(116) CaPd<sub>9</sub>Hg<sub>2</sub> surface in I4/mmm, #139; r²SCAN; surface energy 1.16 J m-2
(010) LiVO<sub>2</sub>(OH)<sub>2</sub> surface in C2/c, #15; r²SCAN+rVV10; surface energy 0.57 J m-2
(001) Mo<sub>2</sub>AlB<sub>2</sub> surface in Pmmn, #59; r²SCAN; surface energy 1.88 J m-2
(011) Ta<sub>4</sub>NbRe<sub>5</sub> surface in Pm, #6; r²SCAN; surface energy 3.10 J m-2
CsInO2 in Pna21, (100) surface; r²SCAN; surface energy 0.68 J m-2
(10-17) MgVO<sub>2</sub> surface in R-3m, #166; r²SCAN+U+rVV10 (remark: may be polar); surface energy 1.99 J m-2
BaSi4O9 in Pbcm, (010) surface; r²SCAN; surface energy 0.51 J m-2
YAu4 in I4/m, (121) surface; r²SCAN; surface energy 1.04 J m-2
(10-17) Mg<sub>25</sub>Al<sub>2</sub>O<sub>28</sub> surface in R-3m, #166; r²SCAN (remark: may be polar); surface energy 1.16 J m-2
(10-1) Ni<sub>11</sub>Mn<sub>3</sub>O<sub>16</sub> surface in C2/m, #12; r²SCAN+U (remark: may be polar); surface energy 1.14 J m-2
YScRu2 in Fm-3m, (110) surface; r²SCAN; surface energy 1.82 J m-2
(100) defect spinel Zn<sub>2</sub>Ti<sub>3</sub>O<sub>8</sub> surface; r²SCAN; surface energy 1.03 J m-2